Calculated properties

According to HSE06, a substitutional P impurity at the N site (P_N) in Ta5MoN6 (P-6, #174) (16.7% P substitution) has a N(E) within ~0.4 eV of E_F of 0.218 states/eV per atom.

At the HSE12 level, the neutral In vacancy (V_In) (site 7 of 8) in In8N5As3 (P3m1, #156) (48-site supercell) (remark: doubtful) shows a N(E) within ~0.4 eV of E_F of 0.080 states/eV per atom.

According to MS-B86bl, CaIr4Si2 (P42/mnm) has a N(E) within ~0.4 eV of E_F of 0.648 states/eV per atom.

At the r²SCAN+D3(BJ) level, Ga3B5N7As (R3m) shows a N(E) within ~0.4 eV of E_F of 0.060 states/eV per atom.